Formula	Symmetry	Case	Functional	Strain energy per atom [meV atom⁻¹]	Average in-plane normal stress (+ tensile, − compressive) [GPa]
HfS8Sn2Ti	C2/m, No. 12	+1.2% biaxial strain in the (001) plane	PBEsol	1.677	1.052
IGZO	R3m, No. 160	-3% biaxial strain in the (11-20) plane	r2SCAN	16.53	-7.245